Simulation summary

amorphous In-Zn oxide (In:Zn = 5:1), O atom (of a hydroxyl; neighbours Zn at 1.98 Å (which has 4 O), Zn at 2.12 Å (5 O), In at 2.21 Å (6 O); H at 1.026 Å; 1.03 Å from the defect) at interstitial H (charge +1; as a hydroxyl; nearest metals Zn at 2.5 Å, Zn at 2.5 Å, In at 2.7 Å, In at 2.7 Å and In at 2.8 Å), 1 eV broadening, energy scale calibrated to ZnO's measured peak / r²SCAN with half a core hole (remark: such values missed their lab check; a learned potential made the glass) / onset of the O K-edge absorption (where the cross-section reaches 0.25 Mb): 533.34 eV / centroid of the O K-edge absorption (over 528 to 548 eV): 540.14 eV / peak energy of the O K-edge absorption (1st of 3 peaks): 536.3 eV / peak energy of the O K-edge absorption (2nd of 3 peaks): 538.1 eV / peak energy of the O K-edge absorption (3rd of 3 peaks): 541.7 eV